Calculated properties

When N substituting for O (site 2 of 2) in HfZrGe2O8 [I-4] (1 in 16) is calculated with PBE, the net spin magnetisation per cell is 1 μ_B and the largest atomic spin magnetic moment is 0.517 μ_B.